DFT results

PBE0-D3(BJ)/SMD//B3LYP-D4 predicts that the aqueous cleavage of the Si-N bond of Si(SiH3)(NH2)2-NHSiH3 (a cluster model of silicon-rich nitride) by H3PO4 (3 further explicit waters, etchant at 1 mol/L, an alternative to the lowest path found, associative path) (remark: this method missed its lab check; rough, as a constrained structure stands in for a saddle; ωB97M-V's Si-N barriers are far below those from measured etch rates) has an activation free energy at 25 °C (largest rise from the reactants or any earlier minimum) of 59.4 kJ mol⁻¹.